Relaxed structures from a DFT study of these cases:
- an O vacancy with added 2 H near the interface of amorphous ZrO2 on amorphous SiO2
- an O vacancy near the interface of amorphous ZrO2 on amorphous SiO2

They can include metastable forms and reference structures, such as a clean host or a free molecule. Learned potentials proposed many of the starting structures, and made any amorphous part.

A periodic cell (H2O149Si35Zr40), relaxed in HSE06:
226
Lattice="11 0 0 0 11 0 0 0 24.5741" pbc="T T T"
O 7.052 3.652 0.141
Si 8.038 2.343 0.224
Zr 8.072 7.359 0.152
Zr 3.282 10.722 0.288
O 0.77 8.641 0.481
O 1.229 3.269 0.579
O 7.085 1.199 0.934
Zr 4.357 7.576 0.957
O 9.351 2.786 1.098
Zr 10.644 4.659 1.169
O 1.572 0.238 1.341
O 8.765 5.736 1.343
O 6.27 8.015 1.301
Zr 10.796 10.244 1.286
O 9.044 8.679 1.484
Zr 7.326 10.066 1.556
O 3.974 0.832 1.91
O 3.412 9.238 1.945
O 9.129 0.145 2.044
Zr 2.262 2.123 2.111
O 0.619 5.925 2.365
O 4.196 3.294 2.464
O 3.43 6.674 2.514
Zr 5.695 1.913 2.694
O 7.43 2.93 2.959
Zr 7.844 4.92 3.007
O 0.248 9.093 3.015
O 5.873 10.792 2.95
O 0.295 1.681 3.06
Zr 9.339 1.914 3.162
O 9.826 4.165 3.235
Zr 1.697 7.645 3.334
O 1.79 3.653 3.443
O 7.648 9.234 3.422
O 5.899 5.412 3.473
Zr 3.877 4.953 3.64
Zr 9.416 8.298 3.612
Zr 3.722 10.457 3.566
O 2.618 1.068 3.999
O 8.258 6.628 4.059
Zr 0.361 5.062 4.404
O 8.305 0.615 4.464
O 10.967 7.126 4.594
O 2.774 8.797 4.57
O 5.459 1.698 4.662
O 2.228 6.011 4.679
Zr 6.723 10.209 4.919
Zr 1.182 2.083 5.053
O 10.019 2.431 5.266
O 7.558 4.411 5.304
O 4.725 10.227 5.255
O 3.925 3.903 5.381
Zr 6.598 6.309 5.418
O 6.2 8.272 5.458
O 9.327 8.968 5.546
O 0.332 0.245 5.668
O 4.577 6.319 5.66
O 1.287 3.945 5.884
O 10.13 5.316 6.099
Zr 9.295 0.433 6.208
Zr 4.223 8.401 6.244
Zr 4.522 2.206 6.367
Zr 8.913 3.712 6.527
Zr 9.918 7.286 6.636
O 2.489 1.665 6.688
Zr 2.829 5.213 6.67
O 7.406 10.676 6.794
O 7.894 6.633 7.011
Zr 1.054 10.153 7.154
O 8.451 1.886 7.289
O 0.69 8.157 7.259
O 2.987 9.822 7.266
O 4.97 0.599 7.587
O 6.018 2.88 7.642
O 3.23 7.042 7.601
O 10.042 10.411 7.851
O 3.494 3.718 8.01
O 5.154 8.746 8.02
O 1.291 5.509 8.088
O 0.121 2.958 8.202
Zr 6.844 0.961 8.323
O 8.884 4.336 8.469
O 5.674 5.747 8.54
Zr 1.928 2.264 8.619
O 9.84 6.821 8.729
O 1.262 0.299 8.804
Zr 7.779 6.048 9.024
Zr 1.714 7.353 9.017
Zr 3.988 10.45 9.005
Zr 5.224 3.878 9.311
Zr 10.808 4.627 9.253
Zr 4.848 7.428 9.468
O 3.522 1.44 9.64
O 3.14 8.704 9.676
O 6.058 10.472 9.686
O 8.485 0.989 9.766
Zr 10.26 10.682 9.838
O 0.395 8.819 9.89
O 6.936 7.604 9.982
O 6.056 2.146 10.176
O 7.014 4.487 10.249
O 3.313 6.201 10.176
O 1.446 3.556 10.422
O 0.756 6.139 10.565
Zr 8.043 2.782 10.727
H 8.997 5.974 10.663
O 9.016 9.248 10.767
O 9.876 3.622 10.929
Zr 10.214 7.556 10.89
O 10.986 0.903 11.143
O 4.069 3.799 11.078
Zr 7.006 9.424 11.072
O 5.07 8.419 11.425
O 3.878 10.704 11.447
Zr 4.227 1.773 11.569
Zr 2.514 5.089 11.59
Zr 0.292 2.618 11.99
Si 4.131 9.39 12.337
O 7.286 10.86 12.364
O 2.418 2.023 12.533
H 8.807 6.548 12.455
O 7.975 2.355 12.616
O 0.066 7.696 12.656
O 5.497 1.668 13.056
O 0.882 4.373 13.145
O 2.86 8.732 13.101
Si 7.029 1.186 13.235
O 3.388 5.868 13.222
O 7.182 8.204 13.199
O 5.116 9.779 13.602
Si 8.285 7.118 13.713
O 0.302 1.868 13.864
Si 1.848 1.486 13.99
O 2.063 10.922 14.118
Si 10.968 7.612 14.253
Si 6.051 8.697 14.329
O 9.53 4.217 14.46
Si 2.278 9.393 14.478
Si 0.138 4.597 14.599
O 7.611 5.941 14.568
Si 4.235 6.039 14.573
O 5.239 7.337 14.582
O 9.396 7.882 14.588
O 7.407 0.907 14.777
O 5.017 4.63 14.82
O 0.338 6.179 14.862
O 0.894 8.726 14.929
O 2.721 2.229 15.1
Si 8.331 4.755 15.424
O 6.941 9.393 15.493
O 3.283 9.29 15.739
O 7.145 3.79 15.983
O 0.608 3.881 15.97
O 3.403 6.283 15.96
Si 7.593 10.844 15.954
Si 5.526 3.913 16.186
O 4.852 2.467 16.496
O 9.135 10.886 16.474
Si 3.3 2.019 16.588
O 9.116 5.361 16.688
O 0.201 1.461 17.032
O 2.995 0.518 17.069
Si 3.288 9.949 17.215
O 6.775 0.294 17.262
Si 0.79 2.972 17.288
O 5.008 4.83 17.434
Si 4.137 6.207 17.408
O 2.388 2.933 17.568
Si 9.926 0.671 17.661
O 5.238 7.366 17.656
O 4.709 9.884 17.897
Si 8.875 5.716 18.233
O 2.336 9.084 18.188
O 9.069 1.825 18.447
O 7.558 6.574 18.362
Si 6.108 10.396 18.404
O 0.056 3.504 18.638
O 3.036 6.482 18.559
O 10.126 6.569 18.752
Si 6.383 7.535 18.785
O 6.942 9.053 18.751
O 10.329 10.606 18.813
O 8.629 4.36 19.066
Si 9.613 3.111 19.283
Si 2.564 7.882 19.261
O 5.943 0.28 19.723
O 1.169 7.618 19.954
Si 10.634 7.246 20.114
O 5.878 7.114 20.265
Si 9.868 10.222 20.322
O 3.615 8.343 20.421
O 9.84 8.616 20.457
O 8.394 10.781 20.653
Si 6.983 0.507 20.921
O 9.637 2.847 20.893
O 7.167 2.092 21.07
O 10.449 6.17 21.314
Si 4.711 7.532 21.308
O 10.91 10.905 21.36
Si 8.342 2.843 21.877
O 3.959 6.24 21.925
O 7.814 4.312 22.278
O 6.308 10.933 22.256
O 5.408 8.463 22.458
Si 0.441 0.313 22.822
O 1.014 1.845 22.819
O 1.067 7.496 22.756
O 5.217 4.198 22.938
Si 10.7 6.574 22.865
O 2.624 4.073 23.001
Si 3.89 5.118 23.109
O 1.729 10.253 23.145
Si 6.116 9.7 23.247
O 8.56 2.039 23.28
Si 6.698 4.604 23.427
O 9.464 7.447 23.375
Si 1.983 2.779 23.746
Si 1.615 8.646 23.709
O 6.767 6.136 23.846
O 10.866 5.348 23.905
O 7.494 9.329 24.021
O 10.437 10.994 24.015
O 3.184 8.588 24.093
O 3.087 1.764 24.366
O 3.925 5.909 24.51
O 5.223 10.213 24.508

A periodic cell (H2O149Si35Zr40, charge -1, net moment 1 μB), relaxed in HSE06:
226
Lattice="11 0 0 0 11 0 0 0 24.5741" pbc="T T T"
O 7.049 3.663 0.105
Si 8.03 2.354 0.206
Zr 8.074 7.363 0.165
Zr 3.297 10.755 0.251
O 0.758 8.685 0.482
O 1.24 3.263 0.559
O 7.073 1.217 0.913
Zr 4.351 7.601 0.936
O 9.346 2.791 1.076
Zr 10.641 4.651 1.168
O 1.595 0.264 1.292
O 6.268 8.02 1.277
Zr 10.805 10.301 1.312
O 8.763 5.749 1.363
O 9.039 8.693 1.48
Zr 7.318 10.083 1.544
O 3.974 0.874 1.881
O 3.434 9.271 1.905
O 9.097 0.152 2.027
Zr 2.244 2.128 2.116
O 0.634 5.911 2.338
O 4.178 3.338 2.495
O 3.437 6.702 2.493
Zr 5.68 1.946 2.7
O 7.42 2.961 2.944
O 5.867 10.818 2.932
O 0.26 1.593 3.009
O 0.249 9.118 3.008
Zr 7.864 4.943 3.052
Zr 9.327 1.919 3.159
O 9.832 4.158 3.224
Zr 1.682 7.644 3.319
O 1.682 3.592 3.444
O 7.63 9.243 3.408
O 5.931 5.462 3.477
Zr 3.725 10.468 3.538
Zr 9.411 8.328 3.608
Zr 3.949 5.025 3.67
O 2.599 1.061 3.97
O 8.282 6.655 4.106
O 8.294 0.627 4.45
Zr 0.373 5.049 4.398
O 2.782 8.8 4.519
O 10.971 7.13 4.557
O 5.451 1.719 4.656
O 2.238 6.013 4.657
Zr 6.712 10.226 4.911
Zr 1.179 2.076 5.055
O 10.032 2.425 5.245
O 4.718 10.234 5.226
O 7.578 4.433 5.316
O 3.91 3.904 5.356
O 6.201 8.284 5.445
Zr 6.64 6.335 5.489
O 9.351 9.01 5.523
O 4.599 6.309 5.631
O 0.338 0.235 5.663
O 1.292 3.948 5.88
O 10.137 5.314 6.07
Zr 9.298 0.411 6.195
Zr 4.214 8.409 6.219
Zr 4.527 2.238 6.385
Zr 8.934 3.7 6.55
Zr 9.935 7.279 6.607
O 2.494 1.685 6.667
Zr 2.829 5.207 6.675
O 7.4 10.673 6.78
O 7.938 6.71 7.042
O 0.709 8.146 7.213
O 2.982 9.836 7.212
Zr 1.044 10.144 7.158
O 8.457 1.868 7.268
O 4.97 0.614 7.558
O 6.042 2.895 7.642
O 3.232 7.048 7.566
O 10.04 10.418 7.847
O 3.529 3.713 7.989
O 5.142 8.778 7.97
O 1.331 5.477 8.09
O 0.114 2.95 8.197
Zr 6.843 0.968 8.32
O 8.891 4.324 8.449
O 5.704 5.76 8.519
Zr 1.915 2.281 8.602
O 9.952 6.768 8.675
O 1.297 0.3 8.788
Zr 1.71 7.347 9.002
Zr 3.96 10.463 8.968
Zr 7.878 6.085 9.099
Zr 5.262 3.929 9.308
Zr 10.801 4.654 9.291
Zr 4.857 7.442 9.423
O 3.523 1.44 9.621
O 3.13 8.714 9.635
O 6.023 10.5 9.671
O 8.469 0.985 9.763
O 0.38 8.816 9.83
Zr 10.263 10.645 9.846
O 6.862 7.668 9.933
O 6.062 2.166 10.164
O 3.357 6.194 10.152
O 7.049 4.516 10.292
O 1.47 3.543 10.42
H 9.274 5.725 10.562
O 0.831 6.136 10.551
Zr 8.044 2.774 10.735
O 8.996 9.259 10.732
Zr 10.17 7.487 10.816
O 9.903 3.523 10.918
Zr 6.993 9.426 11.033
O 4.085 3.804 11.06
O 0.015 0.842 11.164
O 5.044 8.426 11.416
Zr 4.242 1.774 11.534
O 3.859 10.713 11.454
Zr 2.524 5.1 11.557
Zr 0.329 2.573 11.973
Si 4.114 9.392 12.329
H 8.745 6.518 12.355
O 7.262 10.841 12.373
O 2.443 2.007 12.533
O 7.963 2.342 12.625
O 0.017 7.638 12.622
O 5.485 1.665 13.052
O 0.881 4.349 13.136
O 2.837 8.726 13.084
Si 7.012 1.173 13.23
O 3.388 5.861 13.219
O 7.158 8.181 13.168
Si 8.258 7.074 13.637
O 5.088 9.761 13.615
O 0.324 1.852 13.867
Si 1.87 1.477 13.986
O 2.078 10.915 14.142
Si 10.937 7.576 14.206
Si 6.047 8.68 14.308
O 9.536 4.189 14.469
O 7.591 5.882 14.484
O 9.357 7.812 14.549
Si 2.242 9.371 14.458
Si 0.144 4.581 14.583
Si 4.233 6.027 14.567
O 5.245 7.319 14.593
O 7.395 0.904 14.777
O 5.01 4.615 14.826
O 0.339 6.163 14.855
O 0.842 8.719 14.878
O 2.737 2.23 15.097
Si 8.323 4.75 15.395
O 6.944 9.378 15.471
O 3.228 9.242 15.737
Si 7.589 10.827 15.935
O 7.147 3.789 15.988
O 0.615 3.874 15.967
O 3.405 6.269 15.961
Si 5.528 3.902 16.187
O 4.861 2.454 16.507
O 9.133 10.867 16.46
Si 3.308 2.006 16.582
O 9.082 5.412 16.651
O 0.203 1.445 17.016
O 3.002 0.502 17.052
O 6.776 0.275 17.25
Si 3.273 9.93 17.194
Si 0.795 2.955 17.273
O 5.005 4.815 17.44
Si 4.143 6.197 17.404
Si 9.925 0.657 17.64
O 2.391 2.91 17.568
O 5.26 7.342 17.649
O 4.706 9.854 17.854
Si 8.884 5.719 18.21
O 2.325 9.092 18.198
O 9.065 1.811 18.422
O 7.584 6.586 18.409
Si 6.092 10.383 18.383
O 0.061 3.482 18.627
O 3.047 6.491 18.556
O 10.151 6.545 18.741
Si 6.385 7.528 18.792
O 6.929 9.05 18.757
O 10.332 10.601 18.801
O 8.633 4.347 19.014
Si 9.61 3.098 19.256
Si 2.565 7.886 19.26
O 5.916 0.275 19.699
O 1.176 7.608 19.96
Si 10.637 7.236 20.107
O 5.866 7.109 20.267
Si 9.857 10.217 20.306
O 3.616 8.361 20.414
O 9.84 8.61 20.432
O 8.374 10.769 20.612
Si 6.967 0.499 20.891
O 9.619 2.845 20.867
O 7.155 2.082 21.042
O 10.446 6.173 21.314
Si 4.702 7.538 21.306
O 10.874 10.91 21.36
Si 8.325 2.841 21.852
O 3.934 6.252 21.908
O 7.793 4.312 22.236
O 6.301 10.922 22.227
O 5.405 8.461 22.456
Si 0.42 0.326 22.817
O 0.994 1.859 22.796
O 1.052 7.508 22.767
O 5.207 4.22 22.915
Si 10.689 6.58 22.868
O 2.61 4.089 22.979
Si 3.876 5.132 23.095
O 1.71 10.268 23.119
Si 6.126 9.698 23.235
O 8.548 2.045 23.256
Si 6.693 4.617 23.4
O 9.452 7.454 23.369
Si 1.983 2.782 23.719
Si 1.597 8.672 23.709
O 6.779 6.147 23.82
O 10.85 5.349 23.9
O 10.43 0.019 24.023
O 7.504 9.334 24.003
O 3.173 8.612 24.068
O 3.111 1.764 24.279
O 3.915 5.927 24.491
O 5.237 10.218 24.493

A periodic cell (H2O149Si35Zr40, charge -2), relaxed in HSE06:
226
Lattice="11 0 0 0 11 0 0 0 24.5741" pbc="T T T"
O 7.043 3.655 0.077
Si 8.039 2.358 0.189
Zr 8.044 7.375 0.174
Zr 3.279 10.753 0.271
O 0.766 8.66 0.516
O 1.206 3.278 0.568
O 7.092 1.212 0.885
Zr 4.328 7.581 0.955
O 9.34 2.8 1.076
Zr 10.599 4.662 1.167
O 1.556 0.266 1.321
O 6.239 8.037 1.274
Zr 10.783 10.281 1.317
O 8.723 5.753 1.358
O 9.02 8.696 1.494
Zr 7.324 10.11 1.563
O 3.949 0.882 1.896
O 3.462 9.292 1.885
O 9.104 0.167 2.051
Zr 2.223 2.146 2.135
O 0.597 5.915 2.339
O 4.147 3.336 2.493
O 3.391 6.706 2.504
Zr 5.657 1.957 2.714
O 7.404 2.956 2.931
O 5.87 10.848 2.932
O 0.25 1.66 3.048
O 0.21 9.132 3.03
Zr 7.812 4.95 3.055
Zr 9.312 1.938 3.192
O 9.797 4.172 3.228
Zr 1.629 7.637 3.324
O 7.624 9.274 3.432
O 1.709 3.641 3.461
O 5.874 5.449 3.46
Zr 3.697 10.482 3.54
Zr 3.875 5.011 3.686
Zr 9.387 8.338 3.662
O 2.573 1.077 3.983
O 8.234 6.665 4.09
Zr 0.327 5.064 4.413
O 8.294 0.64 4.488
O 2.749 8.818 4.478
O 10.94 7.133 4.56
O 5.426 1.75 4.663
O 2.193 6.036 4.676
Zr 6.701 10.239 4.941
Zr 1.159 2.098 5.087
O 4.707 10.237 5.201
O 9.996 2.465 5.278
O 7.528 4.433 5.288
O 3.864 3.929 5.383
O 6.18 8.29 5.43
Zr 6.596 6.343 5.488
O 4.561 6.317 5.645
O 9.317 8.98 5.59
O 0.295 0.267 5.682
O 1.24 3.974 5.895
O 10.084 5.334 6.079
Zr 4.166 8.408 6.19
Zr 9.264 0.469 6.265
Zr 4.507 2.268 6.404
Zr 8.865 3.735 6.564
O 2.48 1.731 6.671
Zr 2.768 5.227 6.719
Zr 9.862 7.264 6.702
O 7.389 10.684 6.812
O 7.863 6.646 7.055
O 2.934 9.843 7.094
Zr 1.011 10.132 7.149
O 8.394 1.911 7.301
O 0.642 8.152 7.276
O 4.923 0.621 7.529
O 3.183 7.057 7.598
O 5.986 2.902 7.69
O 5.047 8.836 7.907
O 10.069 10.503 7.918
O 3.47 3.746 8.026
O 1.23 5.513 8.096
O 0.106 2.907 8.234
Zr 6.777 0.952 8.386
O 8.862 4.365 8.455
Zr 1.914 2.279 8.646
O 5.642 5.74 8.583
O 1.506 0.232 8.772
O 9.809 6.84 8.758
Zr 3.835 10.505 8.904
Zr 1.625 7.359 9.086
Zr 7.802 6.1 9.189
Zr 10.763 4.622 9.337
Zr 5.21 3.919 9.369
Zr 4.767 7.483 9.36
O 6.756 7.817 9.641
O 3.064 8.759 9.602
O 3.558 1.492 9.653
O 5.936 10.514 9.673
O 8.421 0.972 9.785
O 0.355 8.795 9.946
Zr 10.254 10.547 9.93
O 6.044 2.168 10.214
O 3.273 6.237 10.184
O 7.026 4.506 10.318
O 1.464 3.531 10.447
H 9.396 5.544 10.577
O 0.764 6.088 10.578
Zr 8.026 2.744 10.766
O 8.973 9.239 10.788
O 9.909 3.421 10.92
H 8.263 6.905 10.888
Zr 10.084 7.369 11.02
Zr 6.966 9.379 11.014
O 0.073 0.812 11.141
O 4.06 3.813 11.117
O 5.015 8.399 11.382
O 3.851 10.712 11.537
Zr 4.255 1.746 11.583
Zr 2.495 5.112 11.6
Zr 0.344 2.532 12.003
O 7.213 10.883 12.272
Si 4.153 9.371 12.364
O 2.448 1.977 12.565
O 7.973 2.341 12.658
O 0.279 7.647 12.651
O 7.237 8.191 13.035
O 5.492 1.674 13.115
Si 7.017 1.154 13.224
O 0.902 4.319 13.167
O 3.384 5.882 13.232
O 2.903 8.701 13.153
Si 8.503 7.082 13.293
O 5.185 9.699 13.609
O 0.339 1.802 13.894
Si 1.888 1.436 14.017
O 7.73 5.886 14.167
Si 10.994 7.58 14.218
Si 6.187 8.6 14.235
O 2.108 10.882 14.197
Si 4.281 6.035 14.544
O 5.359 7.258 14.54
O 9.412 7.842 14.474
Si 2.289 9.337 14.515
O 9.602 4.161 14.574
Si 0.189 4.584 14.626
O 7.467 0.816 14.737
O 4.99 4.59 14.789
O 0.377 6.158 14.896
O 0.904 8.688 14.969
O 2.764 2.19 15.124
Si 8.325 4.878 15.274
O 7.057 9.285 15.429
O 3.299 9.233 15.782
O 7.18 3.878 15.888
Si 7.654 10.739 15.894
O 0.696 3.872 16.004
O 3.506 6.327 15.964
Si 5.574 3.909 16.134
O 4.946 2.446 16.467
O 9.184 10.822 16.462
Si 3.4 1.99 16.583
O 8.896 5.688 16.564
O 0.281 1.407 16.999
O 3.161 0.491 17.101
O 6.775 0.181 17.173
Si 3.337 9.909 17.237
Si 0.883 2.914 17.278
O 5.043 4.788 17.412
Si 4.273 6.222 17.385
Si 10.002 0.612 17.617
O 2.478 2.875 17.583
O 5.495 7.262 17.605
O 4.743 9.725 17.951
Si 8.917 5.738 18.158
O 2.328 9.129 18.235
O 9.136 1.745 18.418
Si 6.147 10.329 18.362
O 3.215 6.581 18.556
O 0.157 3.403 18.65
O 10.256 6.465 18.684
O 8.712 4.273 18.79
O 7.721 6.567 18.772
O 7.024 9.036 18.776
O 10.424 10.565 18.783
Si 6.474 7.516 18.86
Si 9.668 3.065 19.203
Si 2.606 7.912 19.276
O 5.997 0.279 19.641
O 1.23 7.51 19.94
Si 10.68 7.181 20.061
O 5.804 7.164 20.286
Si 9.921 10.183 20.276
O 9.904 8.573 20.375
O 3.572 8.417 20.492
O 8.445 10.753 20.585
Si 7.032 0.478 20.848
O 9.621 2.902 20.827
O 7.194 2.062 21.021
O 10.439 6.16 21.3
Si 4.663 7.571 21.347
O 10.918 10.873 21.356
Si 8.339 2.86 21.826
O 3.905 6.268 21.934
O 7.767 4.319 22.204
O 6.351 10.887 22.168
O 5.393 8.462 22.502
Si 0.417 0.307 22.826
O 0.974 1.847 22.814
O 1.008 7.529 22.767
O 5.19 4.223 22.9
Si 10.65 6.59 22.853
O 2.59 4.083 22.984
Si 3.856 5.128 23.103
O 8.582 2.079 23.237
Si 6.121 9.724 23.232
O 1.71 10.261 23.157
O 9.406 7.459 23.349
Si 6.679 4.618 23.382
Si 1.954 2.785 23.737
Si 1.589 8.657 23.73
O 6.765 6.144 23.819
O 10.812 5.366 23.897
O 7.482 9.358 24.031
O 10.409 10.983 24.013
O 3.164 8.582 24.077
O 3.077 1.775 24.313
O 5.204 10.307 24.431
O 3.902 5.899 24.51

A periodic cell (H2O149Si35Zr40, charge +1, net moment 1 μB), relaxed in HSE06:
226
Lattice="11 0 0 0 11 0 0 0 24.5741" pbc="T T T"
O 7.053 3.66 0.098
Zr 8.054 7.362 0.087
Si 8.028 2.353 0.193
Zr 3.275 10.732 0.279
O 0.755 8.653 0.439
O 1.215 3.273 0.567
O 7.087 1.222 0.944
Zr 4.343 7.572 0.941
O 9.337 2.794 1.067
Zr 10.629 4.659 1.144
O 6.256 8.009 1.234
Zr 10.799 10.265 1.232
O 1.566 0.254 1.318
O 8.738 5.802 1.377
O 9.039 8.699 1.411
Zr 7.307 10.077 1.516
O 3.97 0.841 1.902
O 3.389 9.235 1.94
O 9.132 0.137 2.033
Zr 2.279 2.134 2.1
O 0.642 5.904 2.319
O 4.258 3.313 2.446
O 3.446 6.667 2.519
Zr 5.71 1.913 2.68
O 5.855 10.784 2.933
O 0.281 1.773 3.011
O 7.418 2.983 2.969
O 0.251 9.091 2.955
Zr 9.311 1.929 3.129
Zr 7.879 4.964 3.051
O 9.809 4.165 3.211
Zr 1.696 7.632 3.305
O 1.924 3.698 3.437
O 7.597 9.178 3.35
Zr 9.398 8.309 3.464
Zr 3.883 4.946 3.639
O 5.929 5.466 3.555
Zr 3.687 10.467 3.557
O 2.571 1.055 3.968
O 8.31 6.647 4.186
Zr 0.452 4.974 4.35
O 8.237 0.604 4.412
O 10.929 7.141 4.514
O 2.742 8.792 4.573
O 5.426 1.684 4.651
O 2.252 6.027 4.697
Zr 6.706 10.179 4.868
Zr 1.114 2.13 5.008
O 4.704 10.211 5.248
O 9.923 2.34 5.263
O 3.983 3.946 5.423
O 7.542 4.428 5.411
O 9.32 9.053 5.402
Zr 6.57 6.299 5.465
O 6.21 8.266 5.495
O 0.305 0.235 5.701
O 4.566 6.363 5.713
O 1.372 3.934 5.979
O 10.168 5.284 6.054
Zr 9.244 0.434 6.151
Zr 4.198 8.409 6.228
Zr 4.503 2.199 6.336
Zr 9.887 7.3 6.311
Zr 8.959 3.701 6.531
O 2.51 1.668 6.693
Zr 2.804 5.216 6.669
O 7.35 10.683 6.761
O 8.014 6.703 7.073
Zr 0.93 10.105 7.167
O 8.414 1.878 7.296
O 0.459 8.072 7.334
O 2.876 9.763 7.324
O 4.931 0.582 7.593
O 3.169 7.065 7.604
O 5.962 2.866 7.684
O 9.94 10.402 7.853
O 5.113 8.753 8.026
O 3.45 3.756 8.082
O 1.215 5.542 8.176
Zr 6.817 0.947 8.288
O 0.075 2.964 8.3
Zr 1.902 2.262 8.534
O 8.872 4.343 8.47
O 5.643 5.758 8.491
O 1.146 0.318 8.774
Zr 7.691 6.008 8.987
Zr 1.747 7.365 9.017
Zr 3.951 10.446 8.987
Zr 5.167 3.887 9.312
Zr 10.791 4.646 9.358
Zr 4.86 7.452 9.497
O 3.435 1.41 9.666
O 9.578 6.48 9.662
O 6.038 10.468 9.697
O 8.45 1.008 9.779
O 3.175 8.689 9.755
Zr 10.22 10.786 9.807
O 0.443 8.876 9.883
O 6.921 7.593 9.998
O 6.008 2.172 10.218
O 3.4 6.152 10.205
O 6.982 4.523 10.273
O 1.399 3.614 10.507
Zr 8.008 2.804 10.722
O 0.898 6.225 10.665
O 9.071 9.308 10.823
O 9.815 3.733 11.043
Zr 10.387 7.718 11.033
Zr 7.037 9.437 11.049
O 4.035 3.794 11.13
O 10.936 0.991 11.159
Zr 2.468 5.04 11.54
O 5.107 8.427 11.497
O 3.863 10.704 11.541
Zr 4.207 1.759 11.581
Zr 0.233 2.659 12.067
H 8.873 6.595 12.346
Si 4.19 9.408 12.406
O 7.24 10.842 12.391
O 2.392 2.029 12.562
O 7.958 2.343 12.602
O 0.213 7.663 12.811
O 5.477 1.674 13.081
Si 7.009 1.188 13.247
O 0.998 4.407 13.221
H 3.169 7.107 13.228
O 7.231 8.189 13.193
O 2.919 8.67 13.179
O 3.442 6.155 13.371
Si 8.32 7.07 13.645
O 5.152 9.769 13.69
O 0.3 1.919 13.935
Si 1.829 1.446 13.997
O 1.907 10.853 13.974
O 7.652 5.819 14.382
Si 0.002 7.555 14.392
Si 6.175 8.74 14.37
O 9.628 4.186 14.495
Si 2.23 9.403 14.511
O 9.404 7.772 14.6
Si 0.228 4.568 14.679
O 5.395 7.377 14.745
O 7.433 0.946 14.785
O 5.009 4.648 14.841
Si 4.37 6.124 14.759
O 0.413 6.142 15.006
O 2.762 2.024 15.149
O 0.907 8.691 15.063
Si 8.373 4.739 15.378
O 7.113 9.43 15.479
O 3.277 9.408 15.715
O 7.183 3.78 15.934
Si 7.738 10.889 15.945
O 0.69 3.844 16.038
O 3.502 6.34 16.102
Si 5.577 3.88 16.184
O 4.929 2.423 16.445
O 9.304 10.946 16.371
Si 3.389 1.958 16.631
O 9.059 5.471 16.628
O 0.374 1.416 17.084
Si 3.418 9.938 17.231
O 7.002 0.275 17.318
O 3.129 0.512 17.269
Si 0.919 2.938 17.353
O 5.074 4.766 17.458
Si 10.05 0.651 17.64
O 2.526 2.951 17.57
Si 4.224 6.152 17.558
O 4.935 9.809 17.64
O 5.334 7.284 17.82
Si 8.963 5.715 18.216
O 2.528 9.026 18.203
O 9.196 1.808 18.413
Si 6.228 10.349 18.369
O 7.67 6.549 18.544
O 0.198 3.45 18.71
O 3.106 6.408 18.688
O 10.254 6.54 18.692
O 7.028 9.019 18.817
O 10.356 10.541 18.773
Si 6.486 7.504 18.93
O 8.757 4.317 18.974
Si 9.717 3.077 19.283
Si 2.65 7.854 19.319
O 5.93 0.225 19.673
O 1.217 7.67 19.952
Si 10.69 7.237 20.079
Si 9.874 10.19 20.287
O 5.969 7.112 20.406
O 9.851 8.583 20.414
O 3.693 8.347 20.464
O 8.398 10.757 20.604
Si 6.977 0.474 20.871
O 9.652 2.821 20.888
O 7.173 2.058 21.004
O 10.49 6.158 21.272
O 10.911 10.892 21.319
Si 4.748 7.522 21.386
Si 8.331 2.811 21.838
O 3.95 6.239 21.947
O 7.793 4.281 22.215
O 6.292 10.912 22.206
O 5.399 8.452 22.553
O 1.074 7.487 22.737
Si 0.443 0.314 22.779
O 1.016 1.845 22.789
Si 10.699 6.573 22.829
O 5.203 4.181 22.916
O 2.607 4.076 22.995
Si 3.882 5.101 23.115
O 1.731 10.257 23.111
O 8.527 2.015 23.249
O 9.454 7.45 23.314
Si 6.114 9.729 23.255
Si 6.693 4.589 23.374
Si 1.968 2.779 23.735
Si 1.613 8.652 23.678
O 6.782 6.126 23.772
O 10.83 5.351 23.88
O 10.431 0.005 23.968
O 7.504 9.366 24.005
O 3.18 8.601 24.083
O 3.078 1.773 24.361
O 3.931 5.89 24.519
O 5.24 10.271 24.517
